DFT results

[r²SCAN+rVV10] ScMgPS(100) surface [Pnma]: surface formation energy = 1.06 J/m2
[r2SCAN] L10 FePt [P4/mmm], (101) surface: surface formation energy = 1.85 J/m2
[r2SCAN] MoMn4C2(311) surface [C2/c]: surface formation energy = 2.14 J/m2
[r²SCAN+rVV10] Cd2TeSe(110) surface [P-4m2]: surface formation energy = 0.47 J/m2
[r²SCAN+rVV10] Ca8CoBi3N3(201) surface [P4/mmm]: surface formation energy = 1.05 J/m2
[r2SCAN] BaFe2S4 [Cccm], (011) surface: surface formation energy = 0.27 J/m2
[r2SCAN] PbHg2F6(121) surface [Immm]: surface formation energy = 0.31 J/m2
[r2SCAN] Ti6Ni5Ga [P-1], (20-1) surface: surface formation energy = 1.81 J/m2
[r2SCAN] NiTi3N4(101) surface [P2_1/m]: surface formation energy = 1.26 J/m2
[r2SCAN] BaSb2Te4 [P21/c], (101) surface: surface formation energy = 0.27 J/m2
[r2SCAN] SrCoP [I41md], (110) surface: surface formation energy = 0.79 J/m2
[r2SCAN] Mn4IrAl [Amm2], (102) surface: surface formation energy = 1.93 J/m2
[r2SCAN] Ca3LaNi2Co2N4(101) surface [P-4]: surface formation energy = 1.50 J/m2
[r2SCAN] MnCo3Ga8(310) surface [P4/mmm]: surface formation energy = 1.40 J/m2
[r2SCAN] BaMn2As2(001) surface [I4/mmm] (remark: may be polar): surface formation energy = 1.25 J/m2
[r²SCAN+rVV10] CsRbKAuPb3Sn(100) surface [P2_1/m], a different cut: surface formation energy = 0.30 J/m2
[r²SCAN+rVV10] CsMn4AsTe3 [Amm2], (015) surface: surface formation energy = 0.42 J/m2
[r2SCAN] NbV7O8 [I-42m], (001) surface (remark: may be polar): surface formation energy = 1.33 J/m2
[r²SCAN+rVV10] TiW(210) surface [Fd-3m]: surface formation energy = 2.98 J/m2
[r2SCAN] NbPO5(311) surface [C2/c]: surface formation energy = 0.35 J/m2
[r2SCAN] Co2NiIr3(0001) surface [P-62m]: surface formation energy = 2.27 J/m2
[r2SCAN] ScTi2N2(001) surface [Immm]: surface formation energy = 2.06 J/m2
[r2SCAN] Co3NiPt5(010) surface [Cmcm]: surface formation energy = 1.68 J/m2
[r2SCAN] trigonal Cs3Sb2Br9 [P-3m1], (0001) surface: surface formation energy = 0.07 J/m2